First-principles data

Within rMS-RPBEl, Rb3CsSe2 (#115) is found to have a CBM effective mass of 0.37 m0. ZnPb2SSe2 (#44) was studied in HISS+SOC, where its CBM effective mass equals 0.34 m0. Within PBEsol, Hg2BeSe3 (#36) is found to have a CBM effective mass of 0.04 m0. InRb2KCl6 (#148) was studied in PBEsol, where its CBM effective mass equals 0.63 m0.